monoclinic Ag2CdGeTeS3 (Cm, No. 8) by r2SCAN+rVV10 → ΔE_f -0.3 eV/atom
RhAsSe (P213) by HSE06 → computed minimum direct energy gap 1.95 eV, computed band gap including spin-orbit coupling 1.49 eV
Rh2InTe (P21/c) by r2SCAN → bulk modulus 123 GPa
monoclinic Y4Ga2O9 (P21/c, No. 14) by py-sc-fermi, on r2SCAN's energies with HSE06's band edges → E_F − E_V at 700 K 1.48 eV, log10 of the free hole concentration in cm⁻³ at 700 K 10.1
tetragonal Ga4SnSb2Te (I-4, No. 82) by HSE06 → ΔE_f -0.2 eV/atom
monoclinic NiAu2GeO4 (P2/m, No. 10) by r2SCAN+U (on a learned potential's structures, which DFT didn't relax again where its forces were small, with any size correction from that potential's own relaxations) (remark: here with no correction for the supercell's size) → E_m (O vacancy, 3D) 4.07 eV
hexagonal Hf3Al (P63/mmc, No. 194) by r2SCAN → bulk modulus 113 GPa
ZrAs (Fm-3m) by r2SCAN → net magnetization 0.0 Bohr magnetons per atom
orthorhombic TiVP (Pnma, No. 62) by r2SCAN → net magnetization 0.0 Bohr magnetons per atom
monoclinic BaZnB2O5 (C2, No. 5) by r2SCAN → bulk modulus 61 GPa
Li8BiSb2 (Immm) by r2SCAN+rVV10 → net magnetization 0.0 Bohr magnetons per atom
orthorhombic BaZn2O3 (Cmc21, No. 36) by G₀W₀@r2SCAN → computed G0W0 band gap 3.93 eV